DFT results

Compound	Space group	Case	Functional	Remark	Result
Mg6CuGa2	P-62m	-	r²SCAN	-	energy of formation -0.1 eV/atom
InAl2	P-3m1	-	PET-MAD-S 1.6 (machine-learned potential)	-	lowest optical phonon at the zone centre (negative if imaginary) 51.37 cm⁻¹
rock salt HgTe	-	P = 2 GPa	SCAN	-	density of states within about 0.2 eV of the Fermi level 0.550 states/eV per atom; mean Fermi velocity 8.933 10⁵ m/s
Nb2W5	R-3m	under biaxial strain of -2% in the (11-20) plane	GGA-PBEsol	-	density of states within about 0.2 eV of the Fermi level 0.412 states/eV per atom; energy relative to the unstrained cell 20.35 meV/atom; mean in-plane stress, positive in tension -10.14 GPa
MoCl6	P-31m	-	HSE06+D3	-	lattice constant a 6.213 Å; lattice constant c 5.697 Å; density 2.691 g/cm³; mean distance to the nearest neighbour 2.277 Å; shortest distance from Cl to its first shell of neighbours 2.277 Å; longest distance from Cl to its first shell of neighbours 2.277 Å
C12H12CrO6	R3	-	DFT-LDA	-	computed band gap 3.4 eV
ordered NaBr0.5I0.5	R-3m	ordered P2/m structure with 50% unlike-atom pairs	GGA-PBEsol	-	energy relative to the R-3m order -0.002 meV/atom
ScAu2Ga7	I4/mmm	-	r²SCAN	-	volume 18 Å³/atom
VCrB2	Cm	-	MN15-L	-	density of states within about 0.4 eV of the Fermi level 0.494 states/eV per atom
Pb3CdS4	Pmm2	-	HSEsol	-	computed band gap 0.8 eV
Ba6TiO8	Fm-3m	-	HSE	-	energy of formation -2.8 eV/atom
MgTiN2	R-3m	-	B1WC	-	computed smallest direct gap 2.598 eV
HfGeO4	I41/a	-	r²SCAN	-	computed smallest direct gap 5.065 eV
VCo4Ga3	P4/mmm	-	PET-OMat-S (machine-learned potential)	-	lowest optical phonon at the zone centre (negative if imaginary) 92.70 cm⁻¹
TlGaSTe	P3m1	under biaxial strain of +3% in the (0001) plane	HSE06+D3(BJ)	-	density of states within about 0.2 eV of the Fermi level 0.036 states/eV per atom
KCrS2O8	P-3	-	PBEsol+U	-	largest spin moment on one atom 2.891 μB
CoAuIn	Imma	-	r²SCAN	-	spin polarisation near the Fermi level -37.52 %; largest spin moment on one atom 1.500 μB
Ca2Rh	I4/mmm	-	GGA-PBEsol	-	density of states within about 0.2 eV of the Fermi level 0.544 states/eV per atom; shear modulus (Hill average) 16.63 GPa; Young's modulus (Hill average) 42.65 GPa; energy relative to the Fm-3m structure -88.64 meV/atom; Poisson's ratio (Hill average) 0.282; longitudinal speed of sound in a polycrystal 3.747 km/s
RbPbCl3	R-3	-	HSE	-	computed band gap 4.6 eV
Nb4Mo2Co7	R3m	+3.6% biaxial strain in the (0001) plane	MACE-MPA-0 (machine-learned potential)	-	volume 14 Å³/atom
Ba2ScBiN6	P4/mmm	under uniaxial strain of +0.8% in the [110] direction	r²SCAN	-	mean transverse strain -0.331 %
KTlZn2As2	P-3m1	-	SCAN	doubtful	mean electron mass 0.32 m_e
C12H12Cl4AuN2	P-1	P = 1.5 GPa	rVV10	-	density of states within about 0.4 eV of the Fermi level 0.099 states/eV per atom
RePtS2Se2	Cm	on the lattice of TaPtS2Se2	HSE06+D3(BJ)	-	density of states within about 0.2 eV of the Fermi level 0.454 states/eV per atom